Computed values

compound & case & theory & result \\
\hline
aqueous [VCl2(OH)2(H2O)2]⁻ & octahedral, triplet & ωB97M-V/SMD//B3LYP-D4 with 12 explicit outer waters & total charge on the outer waters from IAO population analysis -0.21 e \\
gaseous Ru(NH2)2Cl2(CO)2 & - & PW6B95-D3(BJ)//ωB97X-D3(BJ) & singlet–triplet gap (E$_{T}$ − E$_{S}$) 45.2 kJ/mol \\